Formula & Space group & Case & Functional & Calculated band gap [eV] & lab value \\
\hline
ZnS (zinc sulfide) & P3m1, no. 156 & - & PBE+D3(BJ) & 2.0 & ZnS (zincblende, F-43m): band gap = 3.54 eV (300 K, direct) \\
Mg$_{2}$Cd$_{4}$S$_{3}$Se$_{3}$ & P3m1, no. 156 & - & HSE06 & 2.2 & - \\
cubic titanium disulfide & - & +0.75% biaxial strain parallel to (001) & mBJ & 0.2 & unstrained TiS2 (CdI2 type, P-3m1): band gap = 0.3 eV (single crystal) \\
ordered Ta$_{0.5}$Nb$_{0.5}$Ir & P4/mmm, no. 123 & (001) in-plane biaxial strain of +1.6%, no out-of-plane cell relaxation & r²SCAN & 0.0 & - \\
CdHg$_{4}$SeTe$_{4}$ & I$\bar{4}$, no. 82 & at the lattice parameters of Hg$_{4}$ZnSeTe$_{4}$ & SCAN & 0.0 & - \\
Zn$_{2}$Mg$_{2}$Si$_{4}$P$_{3}$N$_{5}$ & P1, no. 1 & - & PBE & 1.8 & - \\
HfAl$_{2}$BaO$_{6}$ & P4/mmm, no. 123 & - & HSE06@PBE & 3.8 & - \\
Ta$_{2}$O$_{5}$ (tantalum pentoxide) & Cmmm, no. 65 & -2.4% uniaxial strain parallel to [001] & GW (G0W0 from PBE) & 3.5 & unstrained Ta2O5 (phase not stated): band gap = 3.9 eV \\
ordered Hf$_{0.5}$Zr$_{0.5}$O$_{2}$ & Pmmn, no. 59 & - & TPSS & 4.4 & - \\
VTaZrSc & Pmm2, no. 25 & +2.25% biaxial strain parallel to (001) & PBEsol & 0.0 & - \\
Ga2AlAs3 & I-4m2 & +3% biaxial strain in the (001) plane, other dimensions held & HSE06@PBE & 0.7 & - \\
FeMnOS & R3m, no. 160 & - & WC & 0.0 & - \\
Co$_{2}$PAs$_{2}$Cl & P2$_{1}$, no. 4 & applied [001]–[010] shear of +1.2% & PBEsol & 0.0 & - \\
ordered Ge$_{0.25}$Si$_{0.75}$ & R3m, no. 160 & under 3 GPa & B3PW91 & 1.6 & - \\
InAlO3 & R32 & - & PBE0@PBE & 4.9 & - \\
CoRuNi$_2$Ge$_4$ & Pm & under uniaxial strain of +2.4% in the [010] direction & PBE & 0.0 & - \\
CrO$_{3}$ (chromium trioxide) & Ama2, no. 40 & - & r2SCAN+rVV10 & 2.0 & band gap = 2.0 eV \\
Al$_{5}$W$_{3}$ & Pmmm, no. 47 & at the lattice parameters of Ta$_{3}$Al$_{5}$ & PBEsol & 0.0 & - \\
cubic perovskite barium titanate & - & (001) in-plane biaxial strain of +1.6%, no out-of-plane cell relaxation & r2SCANh & 2.8 & unstrained BaTiO3 (Pm-3m): band gap = 3.41 eV (thermal gap from high-temperature equilibrium conductivity (above 600 C), conductivity minimum vs PO2) \\
fluorite-type platinum dialuminide & - & +2% biaxial strain parallel to (001) & RPBE & 0.0 & unstrained PtAl2 (Fm-3m): band gap = 0 eV (a metal, no gap) \\
Ti$_{3}$Hf$_{3}$N$_{4}$O$_{6}$ & Cm, no. 8 & - & r²SCAN & 2.3 & - \\
GaSe & - & sheet & PBEsol & 2.1 & - \\
SnSrO$_{2}$ & P4mm, no. 99 & - & HSE06@PBE & 1.5 & - \\
beta-silicon nitride & - & +2.4% uniaxial strain parallel to [1$\bar{1}$00] & HSE06@PBE & 5.8 & unstrained Si3N4 (amorphous): band gap = 5.0 eV (approximate value) \\